Formula, Symmetry, System, Method, Remark, Result
decomposition of chemisorbed or physisorbed IrF5 to surface-bound IrF4 and F on Al/Ir-terminated IrAl(110), -, -, harmonic transition-state theory on RPBE//rev-vdW-DF2, -, "log10 of the forward rate constant in s⁻¹ (200 °C) 9.7; log10 of the forward rate constant in s⁻¹ (300 °C) 10.3; log10 of the forward rate constant in s⁻¹ (400 °C) 10.7; log10 of the backward rate constant in s⁻¹ (300 °C, per site at unit coverages) 0.0"
amorphous In-Ga-Zn oxide (In:Ga:Zn = 5:1:3), -, "In atom (bonded to 6 O; 3.90 Å from the defect) at interstitial H (charge -1; as H on metal; nearest metals Zn at 1.7 Å, In at 2.0 Å, In at 3.0 Å, Zn at 3.1 Å and In at 3.5 Å)", HSE06 on r²SCAN geometries, "such values missed their lab check, which had only other elements; a learned potential made the glass; usually not the lowest form at this charge", quadrupole coupling C_Q of ¹¹⁵In -109 MHz
elementary step Ru(cyclo[CH2CHCHCHCHCH])(C6H6)(ads) → Ru(C6H6)(ads) + cyclo[CH2CHCHCHCHCH](ads) on the Ru(10-15) surface, -, -, rev-vdW-DF2, -, Ru-C distance in the transition state (breaking bond) 3.14 Å; magnitude of the transition state's imaginary frequency (rigid slab) 94 cm-1; net Bader charge on the adsorbate in the transition state -0.60 e; zero-point correction to the forward barrier 0.03 eV
the reaction CH3CHCH3* → CH3CCH3* + H* on Co/Si-terminated CoSi(100), -, -, optB88-vdW//rev-vdW-DF2, not checked against measurements, reaction energy (each species adsorbed separately) 0.37 eV
a-Si3N4 with 4.3 NH2/nm² and 4.3 NH/nm², -, "reaction N-H* + HfCpCl3 → N-Hf(C5H5)Cl2* + HCl (HfCpCl3 = trichloro(cyclopentadienyl)hafnium) at a full inhibitor layer of acetic acid (bound by AcOH + NH2* → C2H3O2* + NH3; 4.3 per nm²), less one molecule per cell,, in-plane cell area 1.16 nm²", HSE06-D3(BJ)//r²SCAN+rVV10, not checked against measurements; its edge-sharing tetrahedra may be unusually reactive; one patch of a glass that a learned potential made; the slab has a lower form, "transition-state energy (relative to the separated reactants) 0.17 eV; activation barrier (from the adsorbed state) 1.70 eV; shift of the transition-state energy by the inhibitor (inhibited less uninhibited surface, each at its best site) 1.04 eV; reaction energy (from the separated reactants to the adsorbed products) 0.15 eV; reaction energy (from the separated reactants to the separated products) -0.17 eV"
gas-phase reaction SnHEt3 → SnEt3 + H, -, -, a collision-limit estimate on CCSD(T)//PBE0-D3(BJ), not checked against measurements, log10 of an upper bound on the high-pressure rate constant in s⁻¹ (200 °C) -18.8; log10 of an upper bound on the high-pressure rate constant in s⁻¹ (300 °C) -12.7; log10 of an upper bound on the high-pressure rate constant in s⁻¹ (400 °C) -8.4
CH2CO adsorbed on the Mo (111) facet, -, -, optB88-vdW//rev-vdW-DF2, the same calculation in rev-vdW-DF2 missed its lab check on binding energies, harmonic free energy of adsorption at 10 Pa (200 °C) -1.36 eV; harmonic free energy of adsorption at 10 Pa (300 °C) -1.10 eV; harmonic free energy of adsorption at 10 Pa (400 °C) -0.83 eV
gas-phase EI fragmentation CHFBr2 + e⁻ → [CHFBr]⁺ + Br + 2e⁻, -, -, r²SCAN-D4//ωB97X-D3(BJ), -, thermochemical threshold energy at 0 K 11.06 eV
the gas-phase dissociative electron attachment e⁻ + W(NtBu)(NMe2) → W(NMe2)⁻ + NtBu, -, -, r²SCAN-D4//ωB97X-D3(BJ), not checked against measurements; a ground state's spin is unsure, thermochemical threshold energy at 0 K 5.02 eV
the 180° domain wall on (11-20) in wurtzite GaN, -, "the armchair inversion boundary, at -3% biaxial strain across the polar axis", r²SCAN+rVV10, not checked against measurements; small changes of the gap are unreliable, "calculated band gap (of a single domain, on the supercell's k-mesh) 2.44 eV; calculated band gap (with the walls, on the supercell's k-mesh) 2.55 eV; valence band edge relative to a single domain's -0.03 eV; conduction band edge relative to a single domain's 0.08 eV"
c-indium sesquioxide, -, "substitutional chromium impurity at the indium site, In site with O coordination number 6 and average bond distance 2.18 Å, supercell moment 2 μB for charge +1, 3 μB for charge 0, metastable atomic arrangement for charge +1", HSE06 + one-dimensional multiphonon theory, "other routes probably dominate; depends on where the coupling is taken; such values missed their lab check badly, and real capture can be far faster", direct multiphonon capture cross-section at 300 K (electron capture at charge +1) 1.7e-17 cm²; direct multiphonon capture cross-section at 150 K (electron capture at charge +1) 2.2e-17 cm²; direct multiphonon capture cross-section at 450 K (electron capture at charge +1) 1.8e-17 cm²; direct multiphonon capture coefficient at 300 K (electron capture at charge +1) 4.2e-10 cm³/s; activation energy of the capture cross-section near 300 K (electron capture at charge +1) 0.00 eV
ferroelectric LiNbO3, R3c, S on O's site, HSE06, a less sure level; an unsure finite-size correction; the host's gap is unsure, transition level above valence band (+6/+2) 2.59 eV; transition level below conduction band (+6/+2) 2.64 eV
CH3NH2* → CH2NH2* + H* on Rh(111), -, -, RPBE//rev-vdW-DF2, -, activation barrier from the adsorbed reactant 0.97 eV; energy of the transition state relative to the gas-phase reactant 0.38 eV
an O vacancy with added N near the interface of amorphous Al2O3 on amorphous InGaZn4O7, -, 1.9 Å into the amorphous Al2O3 from interface 1, TASK, one site in one model; shallow levels aren't counted; includes a wider rearrangement of the stack, stable charge with the Fermi level at the VBM of amorphous InGaZn4O7 4 e; stable charge with the Fermi level at the CBM of amorphous InGaZn4O7 -1 e
Al adatom on the Al-terminated (111) surface of CsCl-type RuAl, -, "ideal bulk truncation, energetically most favorable termination", r²SCAN + transition-state theory with r²SCAN vibrations, this method missed its lab check on pure metals' adatoms; this ideal face wouldn't be stable in equilibrium; uses lower magnetic states in which it wasn't relaxed, log10 of the defect's own diffusion coefficient in cm²/s at 300 °C -10.4
Y-for-Ta substitution in amorphous Ta2N, -, site average, PBEsol on r²SCAN geometries, not checked against measurements; a learned potential made the glass; some hops end in hardly any well; only 2 sites gave a value; sites were chosen for an easy hop of the host's atom, barrier to hop into a neighbouring Ta vacancy 0.69 eV
Si–C bond cleavage in SiF3-CH2SiH3 (SiC or SiCO cluster model) via acid hydrolysis with H3O⁺ in water, -, "associative pathway, 3 additional explicit waters, etchant concentration 1 mol/L", r²SCAN-D4/SMD//B3LYP-D4, "this method missed its lab check; the change with temperature is unreliable; probably too high, as the hydronium must stay beside the bond", "log10 of the Eyring rate per bond in s⁻¹ (80 °C, 1 mol/L of etchant) -13.4; log10 of the Eyring rate per bond in s⁻¹ (160 °C, 1 mol/L of etchant) -10.6"
polar orthorhombic (Pca21) Hf0.5Zr0.5O2 with La on 6.25% of the cation sites and compensating vacancies on 1.56% of the O sites, -, "(001) film at -2% biaxial strain, one quasi-random Hf15Zr15La2O63 cell, single domain, axis 1 the long one and 3 along the polarization as counted from fluorite", r²SCAN+rVV10, not checked against measurements, elastic constant C44 77 GPa; elastic constant C55 75 GPa; elastic constant C66 131 GPa
w-Al0.75Sc0.25N with Be at 18.8% of the metal sites and charge-balancing vacancies at 6.25% of the N sites, -, "relaxed lattice parameters and positions (zero stress), one Al27Sc12Be9N45 SQS, no configurational averaging", r²SCAN+rVV10, -, effective coordination number of N 3.5; mean bond length of N 1.872 Å
w-aluminum nitride, -, substitutional sodium impurity at the aluminum site, r²SCAN, -, unpaired electrons (charge -1) 1; unpaired electrons (charge -2) 0.0
gas-phase reaction CH3CHCHC(CH3)O → CH3C(O)CHCHCH2 + H, -, -, a collision-limit estimate on ωB97M(2)//PBE0-D3(BJ) with Lindemann falloff, not checked against measurements, "log10 of an upper bound on the rate constant in s⁻¹ (300 °C, in 100 Pa of N2) -15.9"
"Hf(NMe2)4 adsorbed on fluorinated β-Ga2O3(010), with 2.9 terminal F and 8.7 bridging F per nm²", -, "molecular adsorption, coverage 0.73 nm⁻²", r²SCAN+rVV10, "not checked against measurements; the surface is metastable, as it has a lower form; a bond of the surface opens", adsorption energy (negative if bound) -4.02 eV
an extra Mo atom in organosilicate glass (SiCOH) with one methyl group to three Si, -, "charge +1, Fermi level at mid-gap, mean over cells' lowest sites", r²SCAN, not checked against measurements; the glass is a bond-switching model, solution energy (against bulk Mo) 4.46 eV; solution energy (against a free Mo atom) -1.15 eV
amorphous SiO2 with a surface OH concentration of 4.1 × 10¹⁴ cm⁻², -, "etch step (*O)SiF3 + HF(g) + HF(g) → *OH + HF(g) + SiF4(g) (HF breaking the last Si-O back bond, with a second HF as the proton's relay; once the site has reacted with 2 HF), one Si at the site coordinated before the step to F at 1.56, 1.57 and 1.57 Å and O at 1.60 Å, 1.45 nm² simulation cell", ωB97M-V//r²SCAN+rVV10, "not checked against measurements; a better way to the gas may need less; one patch of a glass that a learned potential made; one site of one small amorphous model; the surface is metastable, as it has a lower form", desorption energy of both gaseous products 0.77 eV